Computed values

## (010) Bi2AgS3Cl surface (P21/m), 9.9 Å slab
PET-OMat-S (machine-learned potential) results
surface energy σ: 0.34 J/m^2

## (11-20) AlGa4N2P3 surface (R3m), 5.4 Å slab
PBEsol results
surface energy σ: 0.77 J/m^2

## (100) AlZnAu2La surface (I-4m2), 8.4 Å slab
PET-OMAD-S (machine-learned potential) results
surface energy σ: 1.06 J/m^2

## VCoAs (Pnma), (001) surface, 13.7 Å film
LDA results
remark: doubtful: it includes the strain energy of another functional's geometry
surface energy σ: 2.43 J/m^2

## (10-10) Al3CrLa3Ge2 surface (P-62m), 18.6 Å slab
r2SCAN+rVV10 results
remark: doubtful: it includes the strain energy of another functional's geometry
surface energy σ: 1.24 J/m^2

## (010) Mo2WTa surface (Imm2), 4.5 Å slab
SevenNet-l3i5 (machine-learned potential) results
surface energy σ: 2.55 J/m^2

## (100) RbFr4Br5 surface (Immm), 10.2 Å slab
r2SCAN+rVV10 results
surface energy σ: 0.24 J/m^2

## (110) Zr5Sc4 surface (I4/mmm), 6.7 Å slab
PET-OMAD-S (machine-learned potential) results
surface energy σ: 1.13 J/m^2

## (110) Bi4Y3Ca surface (P2/c), 11.2 Å slab
r2SCAN+SOC results
remark: doubtful: it includes the strain energy of another functional's geometry
surface energy σ: 0.74 J/m^2

## (101) Au4ScCa surface (P4/mmm), 13.3 Å slab
HISS results
remark: doubtful: it includes the strain energy of another functional's geometry
surface energy σ: 1.21 J/m^2

## (100) ScGeO surface (P4/nmm), 7.4 Å slab
mBEEF results
remark: doubtful: it includes the strain energy of another functional's geometry
surface energy σ: 1.13 J/m^2

## (001) AlInAu3 surface (P21/m), 16.1 Å slab
LDA results
remark: doubtful: it includes the strain energy of another functional's geometry
surface energy σ: 1.06 J/m^2

## (101) Cs2TeI4 surface (I4/mmm), 12.9 Å slab
HISS results
remark: doubtful: it includes the strain energy of another functional's geometry
surface energy σ: 0.05 J/m^2

## (001) NbRuO4 surface (P-421m), 11.5 Å slab
r2SCAN+D3(BJ)-ATM results
surface energy σ: 2.15 J/m^2

## (101) Ga2InTe4 surface (I-42m), 10.9 Å slab
PET-OMAD-S (machine-learned potential) results
surface energy σ: 0.27 J/m^2

## Ta4Ru (I4/m), (110) surface, 10.2 Å film
r2SCAN results
surface energy σ: 3.35 J/m^2

## Ru5Rh (C2/m), (100) surface, 9.4 Å film
HSE06 results
remark: doubtful: it includes the strain energy of another functional's geometry
surface energy σ: 3.28 J/m^2

## (110) CsO surface (Cmce), 15.9 Å slab
HSE06 results
surface energy σ: 0.19 J/m^2

## (100) SrSeO3 surface (Pnma), 18.7 Å slab
PBEsol results
surface energy σ: 0.30 J/m^2

## (110) RhMoTaTi surface (F-43m), 11.1 Å slab
optB86b-vdW results
remark: doubtful: it includes the strain energy of another functional's geometry
surface energy σ: 2.82 J/m^2

## (010) V3Ti surface (Cmcm), 8.6 Å slab
PBEsol results
surface energy σ: 2.32 J/m^2

## (001) CuPd2Pt surface (Cmcm), 3.8 Å slab
PET-OMAD-S (machine-learned potential) results
surface energy σ: 1.84 J/m^2

## (100) WV9 surface (P21/m), 14.0 Å slab
PBEsol results
surface energy σ: 3.20 J/m^2

## (010) GaIn5Y6 surface (Cmmm), 15.6 Å slab
LDA results
remark: doubtful: it includes the strain energy of another functional's geometry
surface energy σ: 1.14 J/m^2

## ScTiNi (Pnma), (001) surface, 11.0 Å film
r2SCAN+rVV10 results
surface energy σ: 2.11 J/m^2

## (010) Al6WNb surface (C2/m), 3.9 Å slab
PBEsol results
surface energy σ: 2.10 J/m^2

## (010) ordered Cd0.8Zn0.2Te surface (Cm), 6.8 Å slab
rev-vdW-DF2 results
remark: doubtful: it includes the strain energy of another functional's geometry
surface energy σ: 0.35 J/m^2

## (010) MgSrH4 surface (Cmc21), 13.3 Å slab
PBEsol results
surface energy σ: 0.38 J/m^2

## (100) GaIn2As3 surface (Cmc21), 8.2 Å slab
PET-OMat-S (machine-learned potential) results
surface energy σ: 0.40 J/m^2

## (10-10) Ga2InRhSc4 surface (R-3m), 5.5 Å slab
HSE06 results
remark: doubtful: it includes the strain energy of another functional's geometry
surface energy σ: 1.32 J/m^2

## (100) NbTa2TiC4 surface (I-4m2), 6.6 Å slab
rev-vdW-DF2 results
remark: doubtful: it includes the strain energy of another functional's geometry
surface energy σ: 1.97 J/m^2

## (010) ordered In0.2Ga0.4Al0.4Sb surface (Cm), 6.6 Å slab
HISS results
remark: doubtful: it includes the strain energy of another functional's geometry
surface energy σ: 0.64 J/m^2